First-principles data

Compound, Space group, Functional, Remark, Formation energy [eV/atom]
Hf₃MoW₂N₆, No. 155, BEEF-vdW, -, -0.7
Cs₃Au₂I, No. 71, r²SCAN, -, -0.8
TiTa₂Si₂, No. 127, HSE, doubtful: it includes the strain energy of another functional's geometry, -0.8
In₄Al₂NSb₅, No. 6, GGA-PBEsol, -, 0.0
PbGe₅, No. 115, PET-OMAD-S (machine-learned potential), -, 0.1
LaY₂Ga, No. 123, rev-vdW-DF2, -, -0.3
C₂V₃Mo, No. 164, RPA@r2SCAN, -, -0.4
MgTa₂S₆, No. 12, r²SCAN, -, -1.0